The point defect As<sub>Al</sub> in wurtzite AlN in P6<sub>3</sub>mc, No. 186 (charge +1, spin 1/2, about Cs symmetry, nucleus: Al with 4 N at 1.87 to 1.91 Å, 1.91 Å from the atom with the most spin) was studied in DD-PBE0 on HSE06 geometries (remark: this charge is never the stable one), where its quadrupole coupling constant C<sub>Q</sub>(²⁷Al) equals 4.41 MHz and its Voronoi spin population of the atom equals 0.004 electrons.
Within DD-PBE0 on HSE06 geometries, the point defect La<sub>Al</sub> in α-Al<sub>2</sub>O<sub>3</sub> in R-3c, No. 167 (charge +2, spin 1, about C1 symmetry, nucleus: Al with 5 O at 1.78 to 2.01 Å, 2.25 Å from the atom with the most spin, mean of 2 alike) is found to have a quadrupole coupling constant C<sub>Q</sub>(²⁷Al) of -8.06 MHz and a Voronoi spin population of the atom of -0.007 electrons.